Simulation summary

Calculations on a neutral W vacancy (site 3 of 3) in W2Se3Te (P-6m2) (36-atom cell, from the pure elements) with vdW-DF2 (remark: doubtful: it includes the strain energy of another functional's geometry) yield an energy of formation of 3.3 eV.
Calculations on a (010) slab of La2AgSi (P21/m) (6.6 Å thin film) with r²SCAN+rVV10 yield a surface energy σ of 1.1 J/m2.
With BEEF-vdW, we obtain for a sheet of CoSb2O3Br2 a valence band maximum below the vacuum level of 5.7 eV.
Calculations on a Ta(V) center in MoVSe2Te2 (P3m1) (1 in every 4 substituted) with rVV10 yield a substitution energy E_sub of -0.1 eV.
Calculations on a freestanding sheet of copper(II) tetracyanoborate with PBEsol yield a valence band maximum below the vacuum level of 8.7 eV.
With r²SCAN+D3(BJ), we obtain for SnSSe (Pmc21) a heat of formation of -0.5 eV atom⁻¹.
With PBEsol, we obtain for a V(Zn)^{×} center (site 1 of 3) in CdZnSe2 (C2) (36-site supercell) (remark: doubtful) a total spin magnetic moment of the cell of 0.208 Bohr magnetons and a largest atomic spin magnetic moment of 0.026 Bohr magnetons.
Calculations on the (010) surface of Rb2MgZn2Se4 (C2/m) (6.0 Å film) with r2SCAN yield a surface energy σ of 0.5 J/m2.
Calculations on a thin (001)-oriented layer of WCr2 (≈13 Å thick, Cr → Mn substitution at the outermost Cr sites) with PBEsol yield a DOS near E_F (about ±0.2 eV) of 0.807 states/eV per atom.
With PBEsol, we obtain for CaLa2ZrO6 (P21/c) (remark: without LO-TO splitting) a highest Γ-point phonon frequency of 651 cm-1.
With PET-OMat-S (machine-learned potential), we obtain for RbSrCl3 (Pnma) a bulk modulus K of 19 GPa.
With MS1, we obtain for a V(Al)^{×} center in TaCoAl2 (P4/mmm) (32-site supercell) a DOS near E_F (about ±0.4 eV) of 0.392 states/eV per atom.
Calculations on a (10-10) slab of Ta2CoAl3 (P63/mmc) (4.4 Å thin film) with PBEsol yield a mean distance to the closest neighbouring atom of 2.488 angstrom, a film thickness (nucleus to nucleus) of 2.927 angstrom and a minimum interatomic distance of 2.432 angstrom.
With PBEsol, we obtain for a Sc(Se)^{×} center (next to 1 Ca and 5 Sc) in CaScSe2 (P4/nmm) (32-site supercell) a DOS near E_F (about ±0.4 eV) of 0.505 states/eV per atom.
With r2SCAN, we obtain for an Ag(i)^{×} center in Mg3Y3AuAgCu (P3) (27-atom cell, μ_i = μ_i(pure element)) an energy of formation of 1.3 eV.
Calculations on Ba6Zn3InGe4 (C2) with HSE06 yield a DOS near E_F (about ±0.4 eV) of 0.430 states/eV per atom.
Calculations on Ba2Si3Ge (Imm2) with SOGGA yield a heat of formation of -0.5 eV atom⁻¹.
With PET-OMat-S (machine-learned potential), we obtain for RhPtGe (F-43m) a G_VRH of 65.73 GPa, a polycrystalline Young's modulus (Hill) of 175.4 GPa, a single-crystal elastic constant C11 of 316.2 GPa, a single-crystal elastic constant C12 of 105.9 GPa, a single-crystal elastic constant C44 of 47.53 GPa and a Poisson's ratio (Voigt–Reuss–Hill average) of 0.334.
Calculations on Mg3Au2InGe3 (Cm) with LDA (remark: doubtful: it includes the strain energy of another functional's geometry) yield an excess enthalpy over a mechanical mixture of C2/m Mg3Au2Ge4 and C2/m Mg3Au2In4 of 2.942 meV per atom.
Calculations on a H(i)^{×} center in CaSc2Pd2 (P4/mbm) (30-atom cell, μ_i = μ_i(pure element)) with r2SCAN yield an energy of formation of -0.7 eV.
With PBEsol, we obtain for the (101) surface of WGe2 (I4/mmm) (15.3 Å film) a surface energy σ of 1.7 J/m2.
Calculations on the (11-20) surface of Ba2Ag2AsSb (P-6m2) (4.7 Å film) with HSE06 yield a valence band maximum below the vacuum level of 3.8 eV.
With r²SCAN+rVV10, we obtain for a (100) slab of LaVNiP2 (I-4m2) (7.6 Å thin film) a largest atomic spin magnetic moment of 2.033 Bohr magnetons.
Calculations on an O(i)^{×} center in MgCu6O8 (Fm-3m) (30-site supercell) with HSE06 yield a DOS near E_F (about ±0.4 eV) of 0.347 states/eV per atom.